{"compound": "InRbTe2", "space_group": "#140", "method": "G₀W₀@r2SCAN", "lowest direct QP gap from one-shot GW starting from r2SCAN [eV]": 2.64, "ΔEg (direct minus fundamental, G0W0 from r²SCAN) [eV]": 0.30}
{"compound": "ZnLiSiB6", "space_group": "#64", "method": "DD-r2SCANH with spin-orbit coupling", "theoretical bandgap [eV]": 1.21}
{"compound": "Ta3TiCu3O11", "space_group": "#182", "method": "r2SCAN+U", "net spin moment [μB/atom]": 0.00}
{"compound": "Al5ScN5", "space_group": "#156", "method": "r²SCAN", "spectral width of the hyperbolic region [eV]": 0.05, "chroma in the L*a*b* color space": 10, "L* colour parameter": 55, "CIELAB a*": 3, "CIELAB b*": 9, "lowest plasma energy Ep over electric-field directions [eV]": 0.00}